First-principles data

Task: estimate the r²SCAN+D3(BJ)-ATM result for CaY2TiO6 (space group No. 146) (remark: doubtful).
Answer: hole effective mass (harmonic mean over directions) 2.495 mₑ

Task: estimate the PET-OMAD-S (machine-learned potential) result for KNaH4N2 (space group Pm).
Answer: frequency of the highest optical mode at Γ in the computed cell 3374 cm^-1

Task: estimate the HSE06 result for MgPt2Ga (space group No. 123).
Answer: ΔEf -0.92 eV/atom

Q: What does HSE06 give for ErMnIr4 (space group No. 216) (in the unit cell of ErMnCo4)?
A: The D(E) averaged from about 0.2 eV below to about 0.2 eV above EF is 0.624 states/eV per atom, the spin polarisation in the vicinity of the Fermi level is -5.66 % and the maximum local spin moment is 4.243 μ_B.